First-principles data

AuNb (No. 123)
functional: PET-OMat-S (machine-learned potential)
shear modulus (VRH average): 69.76 GPa
VRH Young's modulus: 184.7 GPa
single-crystal elastic constant C11: 243.5 GPa
single-crystal elastic constant C12: 132.3 GPa
single-crystal elastic constant C13: 139.2 GPa
single-crystal elastic constant C33: 263.7 GPa

Au₃In₃Ni₃Pd (No. 156)
functional: PET-OMat-S (machine-learned potential)
shear modulus (VRH average): 23.05 GPa
VRH Young's modulus: 64.66 GPa
single-crystal elastic constant C11: 143.4 GPa
single-crystal elastic constant C12: 108.5 GPa
single-crystal elastic constant C13: 75.71 GPa
single-crystal elastic constant C33: 189.8 GPa

S₄WZn (No. 13)
functional: DFT-PBEsol
shear modulus (VRH average): 16.61 GPa
VRH Young's modulus: 41.43 GPa
Poisson's ratio (Hill): 0.247
isotropic aggregate VP: 3.106 km/s
isotropic aggregate VS: 1.801 km/s
θD from elastic constants: 217.8 K

ordered Ge₀.₉Sn₀.₁ (No. 82)
functional: PET-OMAD-S (machine-learned potential)
shear modulus (VRH average): 34.89 GPa
VRH Young's modulus: 87.59 GPa
single-crystal elastic constant C11: 99.25 GPa
single-crystal elastic constant C12: 36.36 GPa
single-crystal elastic constant C13: 43.01 GPa
single-crystal elastic constant C33: 93.33 GPa